r2SCAN on r2SCAN+rVV10 geometries gives reacted AlHMe2 (split into CH3Al (on Co and Si), H (on Co and Si) and CH3 (on Si)) on bare CoSi2(111) slab whose topmost trilayer is Si–Co–Si (coverage 0.91 per nm²) (remark: other products may be lower) a Φ_(surface+adsorbate) of 4.85 eV.
r2SCAN on r2SCAN+rVV10 geometries gives reacted SiHCl3 (split into Cl2Si (on Ir), H (on Ir) and Cl (on Ir)) on bare (111)-oriented iridium surface (coverage 0.98 per nm²) (remark: other products may be lower) a Φ_(surface+adsorbate) of 5.24 eV.
r2SCAN on r2SCAN+rVV10 geometries gives reacted tBuCOOH (split into C5H9O2 (on Ti) and H (on Ti)) on pristine TiN (100) facet (coverage 0.86 per nm²) (remark: other products may be lower) a Φ_(surface+adsorbate) of 3.25 eV.
r2SCAN on r2SCAN+rVV10 geometries predicts that intact adsorbed BCl3 on bare (110)-oriented tungsten surface (coverage 0.88 per nm²) (remark: at best metastable, as a reacted form is lower) has a Φ_(surface+adsorbate) of 4.55 eV.